Simulation summary

compound; symmetry; functional; formation energy from the elements [eV per atom]
Sc4FeIr3; I4/mmm; DFT-r2SCAN; -0.85
RbPb₂VCl₈; P2/m; r2SCAN+U+rVV10; -1.49
Sm₂Fe₃Si₅; P4/mnc; DFT-r2SCAN; -0.53
HfPd₁₄Cu; P4/mmm; DFT-r2SCAN; -0.25